Calculations on the aqueous cleavage of the Si-Ge bond of Si(OH)2-Ge on an edge of a ten-atom cage cut from silicon and capped with H, as on a (100) face, with Si elsewhere (a cluster model of SiGe) by water (3 additional explicit water molecules, pure water, associative mechanism) with ωB97M-V/SMD//B3LYP-D4 (remark: this method missed its lab check) yield an electronic energy of the product complex relative to the separated reactants of -105.3 kJ/mol. Calculations on Si–N bond cleavage in SiH(OH)₂-NHSiH₃ (a silicon nitride cluster model) by HF₂⁻ with NH₄⁺ in aqueous solution (3 additional explicit water molecules, 1 M preassociated etchant, associative pathway) with ωB97M-V/SMD//B3LYP-D4 (remark: this method missed its lab check) yield an electronic energy of the product complex relative to the separated reactants of -83.1 kJ/mol. With ωB97M-V/SMD//B3LYP-D4, we obtain for aqueous W-O scission with H₃PO₄ as the etching species (WO₂(OH)-OWO₂OH cluster for WO₃) (no additional explicit H2O molecules, 1 mol/L etchant, path in which the incoming group first binds to the metal) (remark: this method missed its lab check; includes the metal's uptake of water; the metal may hold too few waters; forms with a further bridge, which can be much lower, were left out) an electronic energy of the product complex relative to the separated reactants of -45.9 kJ/mol. With ωB97M-V/SMD//B3LYP-D4, we obtain for Si–Si bond rupture in aqueous medium with OH⁻ as the etching species (silicon represented by the cluster Si(SiH₃)(OH)₂–SiH₃) (associative pathway, 6 additional explicit waters, etchant concentration 1 mol/L) (remark: this method missed its lab check) an electronic energy of the product complex relative to the separated reactants of -192.1 kJ/mol. Calculations on the aqueous-phase hydrolysis of the Si-O linkage by water in the SiF₃-OSiH₃ cluster representing SiO₂ (4 additional explicit water molecules, pure water, associative mechanism) with ωB97M-V/SMD//B3LYP-D4 (remark: this method missed its lab check) yield an electronic energy of the product complex relative to the separated reactants of -46.7 kJ/mol. With ωB97M-V/SMD//B3LYP-D4, we obtain for the aqueous oxidation of the Si-P bond of Si(OH)3-PH2 (a cluster model of phosphorus-doped silicon) by HO2⁻ (reactants plus 3 explicit H2O, etchant conc. 1 M, multistep oxidative route) (remark: this method missed its lab check) an electronic energy of the product complex relative to the separated reactants of -488.3 kJ/mol.